Computed values

We ran r²SCAN+rVV10 on Al3GaN4(230) surface (space group Pmn21) and found that its specific surface energy is 2.57 J m-2.